Compound & Space group & System & Functional & Remark & Result \\
\hline
NbMoSe4 & Pmmn & - & r2SCAN+rVV10 & - & E_form -0.86 eV atom⁻¹ \\
Ba5Ru2O9(O2) & C2/c, monoclinic & (110) face & DFT (r2SCAN) & - & surface energy γ 0.79 J/m^2 \\
Rb2ZnGeTe4 & I-42m, tetragonal & - & HSE06+D3 & - & total magnetic moment per atom 0.00 μB/atom \\
AgHg2InSe4 & Cm, monoclinic & - & r2SCAN+rVV10 & - & total magnetic moment per atom 0.00 μB/atom \\
calcium pyrotantalate (Ca2Ta2O7) & Imma, orthorhombic & (130) face & DFT (r2SCAN) & perhaps lowered by a distortion & surface energy γ 1.34 J/m^2 \\
ScTiSb & P4/nmm, tetragonal & - & r2SCAN+rVV10 & - & degree of elongation of the equilibrium particle shape 1; equilibrium morphology flatness 1.206; surface area fraction of the dominant form on the equilibrium crystal shape 48 %; weighted surface energy γ̄ (Wulff shape) 1.35 J/m^2; 5 nm particle formation energy -0.603 eV atom⁻¹; ECS sphericity 0.92 \\
Hf2AlB & P63/mmc, hexagonal & - & hybrid DFT (HSE06) & - & calculated E_g 0.00 eV \\
Ca2Ti3O8 & C2/m, monoclinic & - & hybrid DFT (HSE06) & - & calculated min. direct gap 4.69 eV; mass per unit volume 3.67 g/cm³; energy above the convex hull of competing phases -5 meV/atom \\